Computed values

a-InGaZnO4 obtained at a quenching rate of 3 K ps⁻¹, O atom (bonded to 1 In, 1 Ga and 1 Zn; to 1 In, 1 Ga and 2 Zn without the defect; 2.69 Å from the defect) at an O vacancy (charge +2; the missing O was bonded to 1 In, 1 Ga and 1 Zn; nearest metals Zn at 2.3 Å, Zn at 2.8 Å, Ga at 3.0 Å, Ga at 3.0 Å and In at 3.2 Å)
functional: HSE06 on r²SCAN geometries
remark: such values missed their lab check; a learned potential made the glass
quadrupole coupling C_Q of ¹⁷O: 4.73 MHz